* PbSn5Te6 (C2/m, No. 12): PET-MAD-S 1.6 (machine-learned potential) (remark: without LO-TO splitting) top optical phonon 111 cm-1
* Ni2CuIn3 (P-3m1, No. 164): HSE06 energy of formation -0.14 eV/atom
* Sr2ZnO2Cl2 (I4/mmm, No. 139): r2SCAN+rVV10 calculated smallest direct gap 4.075 eV
* Ag4Cd (Immm, No. 71), on the lattice of Ag4Zn: r²SCAN calculated band gap 0.00 eV